Calculated properties

(101) surface of α-cristobalite SiO₂ with 4.9 Q³ silanols/nm², band of the Hf-N stretch of N bonded to two C and Hf (mixed with the skeletal bend at N bonded to two C and Hf; the lower in wavenumber of 2 such; one mode per cell) at the reacting site after the step O-H* + HfCp(NMe2)3 → O-Hf(C5H5)(NMe2)2* + HNMe2, 1.6 nm² supercell by r2SCAN+rVV10 (remark: the product may have lower forms) -> average length of the stretching bonds 2.104 Å, bond-projected interatomic force constant in Cartesian coordinates 12.1 eV/Å², proportion of the band due to the named motion 38 %